DFT results

At the harmonic transition-state theory on rev-vdW-DF2 level, Cl atom transfer from adsorbed SiCl2CH3 to the Si-terminated (112) surface of tetragonal MoSi2, leaving SiClCH3* (remark: this method missed its lab check on barriers; no saddle, as the path falls straight to the products) shows a log10 of the rate constant of the forward reaction in s⁻¹ at 200 °C of 8.3, a log10 of the rate constant of the forward reaction in s⁻¹ at 300 °C of 9.0, a log10 of the rate constant of the forward reaction in s⁻¹ at 400 °C of 9.4 and a log10 of the reverse reaction rate per site in s⁻¹ at unit coverages and 300 °C of 6.5.